Calculated properties

| Crystal | Case | Method | Minimum Cu–Cu bond length [Å] | Largest bonded Cu–Cu distance [Å] | Length of the Cu-N bond to the adsorbed species [Å] |
|---|---|---|---|---|---|
| bare Cu(111) | surface Cu atom (bonded to 9 Cu, and to N of the adsorbate; 0.1 Å above the adsorbate-free surface's top heavy atom; one of 2 alike) beside intact adsorbed tBuNHNH2, coverage 1.14 per nm² | r2SCAN+rVV10 | 2.50 | 2.61 | 2.20 |